formula  symmetry  case  theory  remark  result
B2 F2 O3 Pb1  P31m, no. 157  -  HSEsol  -  computed minimum direct band gap 6.924 eV
Mo2 S3 Se3 Ta1  Cm, no. 8  -  r²SCAN+rVV10  -  DOS within ~0.2 eV of EF 0.321 states/eV per atom
HfZrFe4  F-43m  neutral Hf vacancy, 24-atom cell, from the pure elements  PET-OMat-S (machine-learned potential)  -  defect formation enthalpy ΔHf 2.68 eV
Al1 Cu1 Pt1(110) surface  F-43m, no. 216  d_slab = 6.1 Å  r²SCAN  -  WF 4.54 eV
Sr3Rh4Zn2  -  (001) film, about 8 Å thick (on the ordered crystal's own axes), with Ir for the outermost Rh  MS0  doubtful  DOS within ~0.2 eV of EF 0.804 states/eV per atom
Al2 Ge2 O7  P2_1/m, no. 11  neutral germanium vacancy (site 1 of 2), periodic cell with 44 atoms  r²SCAN  -  computed widest band gap in the vicinity of the Fermi level 1.983 eV; computed highest occupied to lowest unoccupied eigenvalue gap 1.534 eV
Al1 Ca1 F1 Ge1 O4  C2/c, no. 15  -  r²SCAN  -  computed electronic band gap 5.04 eV
Ti6C2O  P42/mnm  (001) surface, 4.6 Å film  r²SCAN+D3(BJ)-ATM  -  DOS within ~0.2 eV of EF 0.965 states/eV per atom
ordered PtSe1.5Te0.5  P2/m, no. 10  arsenic dopant on a tellurium site, 1/4 substitution  HSE06  -  DOS within ~0.4 eV of EF 0.139 states/eV per atom
Sn2PtS6  C2/m  sheet, 1 layer  r²SCAN+D3(BJ)  -  orientationally averaged effective hole mass (harmonic average) 0.507 mₑ
Ba1 O8 Sr2 V2  R3m, no. 160  -  PBEsol  -  cell volume per atom 14.6 Å3/atom
Pb5Sn3Te8  Cmmm  neutral Te vacancy (site 1 of 5), 32-atom cell  r²SCAN  -  mean radial shift ⟨Δr⟩ of the defect's first neighbours (negative if inward) -0.180 Å; largest displacement of a host atom 0.708 Å
Co2 Fe3 Ni2(11-20) surface  R3m, no. 160  d_slab = 6.2 Å  LDA  -  total magnetic moment per atom 1.87 μB per atom
Ag4 Cd1 Ge2 S7  Cc, no. 9  bromine dopant on a sulfur site (site 6 of 7), 1/14 substitution  LDA  doubtful: the moment doesn't fit the electron count, so bands are partly filled on this k-mesh  computed widest band gap in the vicinity of the Fermi level 0.273 eV; computed highest occupied to lowest unoccupied eigenvalue gap 0.000 eV
cerium monosilicide(010) surface  Pnma, no. 62  d_slab = 5.8 Å  PBEsol  -  total magnetic moment per atom 0.51 μB per atom
Al3 Co1 Hf3 Ni2  P-62m, no. 189  -  SevenNet-0 (machine-learned potential)  -  second-order elastic constant C44 29.78 GPa; Γ-point frequency of the computational cell's topmost phonon branch 296.0 cm^-1; polycrystalline Poisson's ratio ν (Hill average) 0.446; polycrystalline P-wave velocity 3.969 km s⁻¹; transverse sound velocity vt of the polycrystalline aggregate 1.240 km s⁻¹; Debye characteristic temperature from elastic data 168.4 K